According to G0W0@ωB97X-D3(BJ)//ωB97X-D3(BJ), gaseous NbCl4(NEtMe) (name: tetrachloro(ethylmethylamido)niobium) (remark: not checked against measurements) has a binding energy of occupied level 1 counted down from the HOMO, degenerate levels counted once of 10.0 eV, a binding energy of occupied level 2 counted down from the HOMO, degenerate levels counted once of 10.5 eV, a binding energy of occupied level 3 counted down from the HOMO, degenerate levels counted once of 11.0 eV, a binding energy of occupied level 4 counted down from the HOMO, degenerate levels counted once of 11.9 eV, a binding energy of occupied level 5 counted down from the HOMO, degenerate levels counted once of 11.9 eV and a binding energy of occupied level 6 counted down from the HOMO, degenerate levels counted once of 12.9 eV.
According to r²SCAN on HSE06 geometries, a Rh_Hf center in m-hafnium dioxide (charge +2, spin 3/2, about C1 symmetry, nucleus: O with 3 Hf at 2.16 to 2.21 Å, 2.85 Å from the atom with the most spin) (remark: a lower, rearranged state exists; in a test radical the isotropic part was over 25% off the all-electron value) has an a_iso(¹⁷O) of -28.3 MHz and a ¹⁷O anisotropic hfi parameter (A∥ − a)/2 of -34.8 MHz.
At the ωB97X-D3(BJ) level, the gas-phase abstraction Co(Me-amd)2 + H → Co(CH3NC(CH2)NCH3)(Me-amd) + H2 (Me-amd: N,N'-dimethylacetamidinate) shows an activation entropy at 298 K and 1 bar (from separated reactants, quintet path) of -93.2 J/(mol K) and a zero-point contribution to the activation enthalpy (from separated reactants, quintet path) of -6.3 kJ/mol.
At the hybrid DFT (HSE06) level, a Si dangling bond (backed by two C and one O) near the interface of SiO2 on 3C-SiC(001) (0.8 Å into the 3C-SiC from interface 1) (remark: one site in one model; this method failed its lab check) shows a transition level above valence band of 3C-SiC (+1/0) of 1.74 eV, a transition level below conduction band of 3C-SiC (+1/0) of 0.48 eV, an ε(+1/0) − E_VBM, a-SiO2 of 3.87 eV and an Ec − E(+1/0), amorphous SiO2 of 3.60 eV.
At the r²SCAN+rVV10 level, a gain peak (mostly the umbrella of CH3 bonded to In) in the infrared difference spectrum (after less before, reacting groups only, field normal to the surface, 20 cm-1 line width) of the step O-SiMe3* + InMe3 → O-InMe2* + SiMe4 (earlier: SiMe3(NMe2) binds at O-H and loses NMe2 as HNMe2) on SiO2(101) (α-cristobalite, 4.9 single silanols/nm²) (1.6 nm² cell) (remark: not checked against measurements; the product may have lower forms) shows an increase in IIR per cell, reported as one line of the same peak amplitude of 1.1 km/mol.
According to r²SCAN ΔSCF on r²SCAN+rVV10 geometries, a surface O atom (bonded to 5 Mg, and to Ga of the adsorbate; 0.2 Å above the adsorbate-free surface's top heavy atom) beside intact adsorbed GaEt3 on clean MgO(100) surface (coverage 0.71 per nm²) (remark: its lab check passed, but had no case like this) has a binding energy Eb of the oxygen 1s level with respect to the vacuum level of the surface without adsorbates (calibrated to one measured line) of 534.35 eV, an O 1s BE shift from the substrate signal of 0.48 eV, an initial-state contribution to the O 1s core-level shift relative to the substrate peak of 0.91 eV and a final-state relaxation term in BE(O 1s) − BE(substrate O 1s) of -0.43 eV.
According to ωB97M-V/SMD//B3LYP-D4, the second intermediate for Si-N bond breaking in wet etching of silicon nitride by aqueous OH⁻ (cluster model Si(OH)3-NHSiH3) (2 further explicit waters, etchant at 1 mol/L, associative path; at this point: adduct) has a WBI(Si–N_leaving) of 0.36, a net atomic charge of the silicon centre from intrinsic atomic orbitals of 1.85 e and an IAO charge q(N) of the leaving atom of -0.96 e.
At the DD-r²SCAN level, Ti on Si's site next to interstitial H in beta-Si3N4 (P63/m) (net spin 1 μB at charge 0 and 0 μB at charge -1, in a metastable form at charge -1) (remark: a lower electronic state was found; such values missed their lab check) shows a vertical PL energy, conduction band electron captured by the defect at q = 0 of 0.36 eV, an E_abs for electron photoemission to the conduction band from q = -1 (vertical) of 2.47 eV, a vertical emission energy for radiative capture of a hole by the defect in charge state -1 of 4.48 eV and a vertical optical ionization energy, hole to the valence band, initial charge state 0 of 6.59 eV.
At the rev-vdW-DF2//r²SCAN+rVV10 level, the reaction SiHCl3(g) → SiHCl2* + Cl* (dissociative adsorption) at two top atoms that face each other across a trough (bare Si and bare Si) on H/Si(110) surface, H-covered everywhere but the reaction site (1.25 nm² cell) (remark: not checked against measurements) shows a precursor-state adsorption energy before reaction (negative = bound) of -0.31 eV and an E(product) − E(separated reactants) of -2.23 eV.
At the RPBE//rev-vdW-DF2 level, the reaction Ir(EtCp)(cod)* → Ir(cod)* + (EtCp)* on Ir(211) precovered with 7.7 CO per nm² (1.82 nm² cell, cod: 1,5-cyclooctadiene) (remark: any barrier to entering the layer is left out; DFT didn't follow the whole path) shows a transition-state energy referenced to the vapour-phase reactant of 2.19 eV.
At the hybrid DFT (HSE06) level, a Si_Sr center in orthorhombic SBT (No. 36) shows a r_min(Si–O), charge state q = +2 of 1.65 angstrom, a displacement of Si from the lattice site in charge state +2 of 1.06 angstrom, a r_min(Si–O), charge state q = 0 of 1.78 angstrom and a displacement of Si from the lattice site in charge state 0 of 0.79 angstrom.
At the DFT (r2SCAN) level, a Ga atom (neighbours O at 1.84, 1.85, 1.87 and 1.90 Å; nearest metal Ga at 2.80 Å; 1.93 Å from the defect) at an O vacancy (charge +2; the missing O was bonded to 2 Ga and 1 Zn; nearest metals Ga at 1.9 Å, Zn at 2.3 Å, Ga at 2.6 Å, Zn at 3.2 Å and Zn at 3.2 Å) in a-In–Ga–Zn–O with cation ratio In:Ga:Zn = 1:2:1 (remark: not checked against measurements; a learned potential made the glass; without the cell's charged background, about 0.2 eV higher per unit of positive charge; with the core hole its sign may differ) shows an initial-state Ga 1s binding energy relative to the average for gallium in the defect-free film of 0.85 eV and a ΔEB(Ga 1s, initial state) with respect to the same site in the defect-free cell of 0.91 eV.
According to rev-vdW-DF2, AlI3 adsorbed on Al/Rh-terminated RhAl(110) precovered with 5.9 Cl per nm² (1.01 nm² cell) (remark: an adsorbate has partly split; a ligand has nearly left the adsorbed molecule) has a shortest Al–Rh bond length between adsorbate and surface of 2.59 angstrom, a nearest-neighbour distance from adsorbate Al to surface Al of 2.87 angstrom, a shortest I–Rh bond length between adsorbate and surface of 2.80 angstrom, a shortest I–Al bond length between adsorbate and surface of 2.81 angstrom and a max. Al-I bond length (adsorbate) of 3.17 angstrom.
According to rev-vdW-DF2 on r²SCAN+rVV10 geometries, the reaction Si-N + HCl → Si-Cl + H-N of one molecule with one Si-N bond in Si4O5N2 glass (at one 1.71 Å bond picked as typical, with the attacked Si bonded to 1 O and 3 N, and the leaving N to 3 Si at angles of 113° and 119° to the bond) (remark: not checked against measurements; a learned potential made the glass) has an encounter complex energy relative to the infinitely separated molecule and glass of 0.17 eV.
According to DFT (r2SCAN), a nearest-neighbor Y_Zr–C_O pair in monoclinic zirconium oxide (charge 0, at a 3-fold site of O, C1 symmetry, local vibrational mode: the only one, mainly a stretch of O-C) (remark: its lab check passed, but had no case like this) has a harmonic wavenumber of 905 cm^-1, a harmonic vibrational wavenumber after ¹²C → ¹³C isotopic substitution of the defect's C of 882 cm^-1 and a harmonic vibrational frequency with ¹⁸O substituted for ¹⁶O at an O site 1.45 Å from the defect C atom of 890 cm^-1.
At the r²SCAN + defect scattering theory level, one extra Ar atom in cobalt disilicide (No. 225) (having taken the site of one Co, which it pushed off) (remark: not checked against measurements; less reliable, as a host atom has left its site; probably only metastable against splitting into two defects) shows a specific residual resistivity (dilute limit) of 25.5 μΩ cm per at.%.
According to PBE0-D3(BJ) on r²SCAN+rVV10 geometries, one H2 molecule in amorphous Y2O3 (at one cell's bottleneck, in a ring of 3 Y and 3 O atoms, centred 1.81 Å from the nearest atom of the undisturbed glass, closest contact H to Y 2.10 Å) (remark: not checked against measurements; a learned potential made the glass; for the intact gas, which may also react with the glass) has an ETS − E_gas for permeation (TS: highest point of the easiest path through the glass, gas: free-gas reference state) of 1.46 eV and an activation energy for diffusion, from the most stable site to the top of the easiest path through the glass of 1.47 eV.
According to ωB97M(2) with measured sublimation enthalpies and rev-vdW-DF2's formation energy of the solid, the reaction Ni(dmap)2(g) + 2 SiH3N(CH3)2(g) → NiSi2(s) + Hdmap(g) + CH3N(CH3)CH2C(CH3)O(g) + 2 HN(CH3)2(g) + 2 H2(g) (Hdmap: 1-dimethylamino-2-propanol, dmap: 1-dimethylamino-2-propoxide) (remark: the same calculation in ωB97M-V missed its lab check) has a ΔHr at 298 K of 0.14 eV.
According to transition-state theory on PBE0-D3(BJ) on r²SCAN+rVV10 geometries, one Kr atom in amorphous Ta2O5 (remark: not checked against measurements; a learned potential made the glass; uncertain by an order of magnitude or more; a real film may be far more permeable; in some cells one of the path's saddles is unconfirmed, so the barrier may be too low, or the energy may include a settling of the glass) has a log10 permeability in mol/(m s Pa) at 25 °C (dilute-gas limit, median of 5 cells) of -76.4, a log10 permeability in mol/(m s Pa) at 200 °C (dilute-gas limit, median of 5 cells) of -53.5 and a log10 permeability in mol/(m s Pa) at 400 °C (dilute-gas limit, median of 5 cells) of -41.9.
According to r²SCAN+rVV10, the reaction Cu* + Cl* + CH3OH(g) → Cu vacancy + Cu(OCH3)(g) + HCl(g) at a top Cu atom (originally bonded to 3 Cl) on CuCl (110) surface (1.60 nm² cell) (remark: this method missed its lab check on which materials etch; the whole slab distorted, so it may not be the real surface) has an overall ΔE per removed atom of 4.33 eV.
At the optB86b-vdW on r²SCAN geometries level, cadmium impurity atoms dissolved in ruthenium monosilicide (No. 221) (rich limits set by the pure elements or spontaneous vacancies, ignoring other compounds) (remark: the same calculation in r2SCAN missed its lab check; may not be converged with the cell's size; this route is in doubt) shows a Ru-rich equilibrium activation enthalpy of diffusion via V_Ru, with its most stable site as the zero of energy of 7.07 eV, a Q (V_Si mechanism, equilibrium, Ru-rich, from the most stable site) of 2.10 eV, a Q (V_Ru mechanism, equilibrium, Si-rich, from the most stable site) of 5.27 eV and a Si-rich equilibrium activation enthalpy of diffusion via V_Si, with its most stable site as the zero of energy of 2.70 eV.
At the HSE06 on r²SCAN geometries level, Zn2SnO4 (P4122) with Zr on 6.25% of the Zn sites (1.5×10²¹ cm⁻³) (periodic array of neutral dopants, site beside 6 O, at the undoped r2SCAN lattice, site symmetry 2, no spin-orbit coupling) (remark: not checked against measurements; another form is close in energy, and other methods may prefer it) shows a Fermi-surface band velocity as a fraction of the undoped band's, corrected for folding by the dopant superlattice of 0.96, a spectral weight of the unfolded band at the Fermi surface of 93 %, a site-projected band weight on Zr (Fermi surface) of 2.9 % and a pre-doping band weight on the replaced atom at EF of 0.8 %.
According to HISS, interstitial Si near the interface of HfO2/SiO2 on Si(001) (2.6 Å into the amorphous SiO2 from interface 1, the upper (001) face of Si against SiO2, bonded to 2 O at charge +2, bonded to 1 O + 2 Si at charge -2) (remark: one site in one model; shallow levels aren't counted; includes a wider rearrangement of the stack; the defect moves or rebonds away from this site) has an equilibrium trap charge state with EF at Ev of Si of 0.00 e and a charge state of lowest formation energy at the Si conduction band minimum of -1 e.
According to dielectric-dependent range-separated hybrid r²SCAN, intralayer Re interstitial in free-standing monolayer 2H-WSe2 (remark: its charges may be different centres; a charge is only barely stable) has a favored charge state with the Fermi energy at the gap centre of 0.00 e, a stable charge state, max. of 2 e and a stable charge state, min. of -1 e.
At the DFT (r2SCAN) level, Al on Zn's site next to a vacancy of Ga in InGaZnO4 (P2/m) (with its cations ordered, net spin 1 μB at charge -1 and 0 μB at charge -2) (remark: one charge is never the lowest (negative U); the same atoms are lower as another defect; this method missed its lab check) shows a (-2/-1) CTL above the VBM of 0.67 eV and a (-2/-1) CTL below the CBM of 1.12 eV.
According to ωB97M-V//r²SCAN+rVV10, the reaction O-H* + O-GaCl2* → (O)2GaCl* + HCl (later ligand exchange; following O-H* + GaCl3 → O-GaCl2* + HCl; the grafted Ga is bonded to one O and two OH of the surface) on (010)-oriented β-Ga2O3 with a hydroxylated surface, 5.8 terminal and 5.8 bridge-bonded OH per nm² (1.37 nm² cell) (remark: r2SCAN+rVV10 missed its lab check on barriers; a lower path may exist; the saddle may be that of another motion) has a ΔE‡ of 1.47 eV, a reverse barrier height with respect to the products in their adsorbed state of 0.04 eV and an overall kinetic barrier for reaction and desorption (largest cumulative climb between any state and a later one) of 1.76 eV.
At the DFT (r2SCAN) level, a near-interface H_i at the GaN(1-100)/Si3N4 interface (3.4 Å into the amorphous Si3N4 from interface 2, bonded to 1 N at charge +1, bonded to 1 Si at charge -1) (remark: one site in one model; shallow levels aren't counted) shows a thermodynamically stable charge state for all Fermi levels in the GaN gap of 1 e.
According to hybrid DFT (HSE06), a nearest-neighbor N_O–N_O pair in A-lanthanum(III) oxide (charge +3, spin 1/2, on the O site with 4 La at a mean 2.39 Å and the O site with 4 La at a mean 2.39 Å, about Ci symmetry, nucleus: O with 6 La at 2.35 to 2.87 Å, 4.58 Å from the atom with the most spin, mean of 2 alike) has a smallest-magnitude principal value of the ¹⁷O hyperfine tensor of 0.04 MHz, a ¹⁷O A-tensor eigenvalue of intermediate magnitude of -0.23 MHz, a ¹⁷O A-tensor eigenvalue of largest magnitude of -2.34 MHz and a core-polarization contribution to the ¹⁷O isotropic hyperfine coupling constant of 0.43 MHz.
According to one-shot HSE06 on r²SCAN+rVV10 orbitals and geometries, a free-standing (100) film of 6 cation layers cut from polar orthorhombic (Pca21) ZrO2 (polar axis c, 1×2 cell, bare, doped with 2 In for Zr and 1 O vacancy per 51 Å² cell, dopants in the second cation layer) (remark: the same calculation in r2SCAN+rVV10 missed its lab check; the doped film is only metastable with the dopants in the middle; includes a rearrangement of a face with the dopants in the middle) has an In segregation energy relative to the film centre, negative when favourable of -0.146 eV per In.
According to ωB97M-V with measured sublimation enthalpies and rev-vdW-DF2's formation energy of the solid, the reaction Ta(CH3)3Cl2(g) + 35/4 SiH2Cl2(g) → TaSi2(s) + 15/4 SiCl4(g) + 3 SiH3CH3(g) + 2 H2(g) + 9/2 HCl(g) (remark: this method missed its lab check) has a ΔHr at 298 K of -0.33 eV.
According to r²SCAN on HSE06 geometries, a Nb_Si center in zinc-blende SiGe (No. 216) (an ordered alloy, charge -1, spin 1, about Td symmetry, nucleus: Si with 4 Ge at 2.39 to 2.40 Å, 7.87 Å from the atom with the most spin, mean of 12 alike) has a Voronoi atomic spin population ρ of 0.001 electrons.
At the HISS level, a nearest-neighbor V_O–Sn_In pair in bixbyite indium sesquioxide (on the In site with 6 O neighbours at a mean 2.19 Å, net spin 0 μB at charge +3 and 1 μB at charge +2) (remark: one charge is never the lowest (negative U); the pair isn't bound at some charges) shows a configuration coordinate displacement ΔQ for the +3/+2 transition of 2.59 amu^½ Å and a ΔR_max between charge states +3 and +2 of 0.18 angstrom.